optB88-vdW//rev-vdW-DF2 gives oxygen adatom on the (100) face of HfN with both hafnium and nitrogen in the terminating layer (remark: the same calculation in rev-vdW-DF2 missed its lab check) a formation energy ΔEf with respect to gaseous H2O and H2 of -1.42 eV.
optB88-vdW//rev-vdW-DF2 predicts that the SiH3SiH adsorbate on a Ni/Si-terminated NiSi(010) slab (bulk axes b < a < c) (remark: the same calculation in rev-vdW-DF2 missed its lab check) has a formation energy ΔEf with respect to gaseous SiH4 and H2 of -1.44 eV.